DFT results

r2SCAN ΔSCF on r2SCAN+rVV10 geometries predicts that a Cl atom (in ClIn; bonded to In) of reacted InCl3 (split into ClIn (on Rh) and 2 × Cl (on Rh)) on Rh(111) (clean surface) (1.01 nm⁻² coverage) (remark: not checked against measurements; other products may be lower) has an initial-state contribution to the Cl 2p3/2 core-level shift relative to Cl bonded to In in gas-phase InCl<sub>3</sub>, with the work function of the adsorbate-free surface added of -0.68 eV.
r2SCAN gives an O atom (bonded to 3 Ga; 2.90 Å from the defect) at an O vacancy holding one H (charge +1; as H on metal; the missing O was bonded to 3 Ga; nearest metals Ga at 1.9 Å, Ga at 2.2 Å, Ga at 2.3 Å, Ga at 3.3 Å and Ga at 3.7 Å) in non-crystalline Ga<sub>2</sub>O<sub>3</sub> (remark: such values missed their lab check; a learned potential made the glass) a ¹⁷O QCC (C_Q) of 4.92 MHz and a quadrupolar asymmetry parameter η<sub>Q</sub> of 0.57.
PBEsol gives zinc blende Al0.67Sc0.33N with Y on 16.7% of the cation sites (stress-free, one quasi-random Al24Sc16Y8N48 cell) (remark: not checked against measurements) an a-axis length of 4.670 Å.
r2SCAN gives a substrate-free layer, 0.73 nm thick, parallel to the (11-20) plane of tungsten monocarbide [P-6m2] (5-layer slab) (remark: this method missed its lab check on elements' work functions; magnetic here, unlike the bulk, perhaps spuriously) a WF of 4.77 eV.
HSE06 (partly with r2SCAN force constants) + T-matrix and Boltzmann transport gives a Ge dopant on a Ga site in zinc-blende gallium(III) phosphide (defects of charge +1, ignoring scattering from mobile carriers) (remark: the same calculation in r2SCAN missed its lab check on dopants that give free carriers; the defect's scattering is probably a little low) a 300 K lattice thermal conductivity at a defect density of 1E17 cm-3 of 114 W/m·K, a phonon thermal conductivity at 300 K and a defect density of 1 × 10¹⁸ cm⁻³ of 114 W/m·K, a phonon thermal conductivity at 300 K and a defect density of 1 × 10¹⁹ cm⁻³ of 113 W/m·K, a κ<sub>ph</sub> (T = 300 K, N<sub>def</sub> = 1 × 10²⁰ cm⁻³) of 104 W/m·K and a 300 K lattice thermal conductivity at a defect density of 1E21 cm-3 of 70.4 W/m·K.
harmonic transition-state theory on optB88-vdW//rev-vdW-DF2 predicts that cyclo[CCHCHCHCHCH](ads) + O(ads) → cyclo[CCCHCHCHCH](ads) + OH(ads) on Mo(110) (remark: the same calculation in rev-vdW-DF2 missed its lab check on barriers) has a log10(k<sub>f</sub>/s⁻¹) at 200 °C, per site at unit coverages of -2.7, a log10(k<sub>f</sub>/s⁻¹) at 300 °C, per site at unit coverages of 0.2, a log10(k<sub>f</sub>/s⁻¹) at 400 °C, per site at unit coverages of 2.2 and a log10(k<sub>rev</sub>/s⁻¹) at 300 °C, per site at unit coverages of 5.1.
scalar-relativistic ωB97M-V predicts that the isolated neutral As–Rh diatomic system (pair energy minus the sum of the isolated-atom energies, lowest state found) (remark: not checked against measurements) has an interaction energy ΔE<sub>int</sub> at 1.3 Å of 37.48 eV, an interaction energy ΔE<sub>int</sub> at 1.4 Å of 21.71 eV, an interaction energy ΔE<sub>int</sub> at 1.5 Å of 11.83 eV, an interaction energy ΔE<sub>int</sub> at 1.6 Å of 5.669 eV, an interaction energy ΔE<sub>int</sub> at 1.8 Å of -0.290 eV and an interaction energy ΔE<sub>int</sub> at 2 Å of -1.977 eV.
LAK on r2SCAN geometries gives an In atom (neighbours O at 2.02, 2.04, 2.24, 2.26 and 2.37 Å; nearest metal Ga at 2.91 Å; 2.26 Å from the defect) at an O vacancy (charge +1; the missing O was bonded to 2 In and 2 Zn; nearest metals Zn at 1.9 Å, In at 2.2 Å, In at 2.3 Å, Zn at 2.5 Å and Zn at 3.2 Å) in amorphous InGaZnO4 (cooled at 270 K/ps) (remark: not checked against measurements; a learned potential made the glass; the isotropic part lacks core polarization; this form is never the stable one in HSE06) a ¹¹⁵In hyperfine tensor average (A<sub>xx</sub> + A<sub>yy</sub> + A<sub>zz</sub>)/3 of 214 MHz, a smallest-magnitude principal value of the ¹¹⁵In hyperfine tensor of 196 MHz, a ¹¹⁵In hyperfine coupling tensor principal component (intermediate in magnitude) of 199 MHz and a ¹¹⁵In hyperfine interaction along the principal axis of strongest coupling of 248 MHz.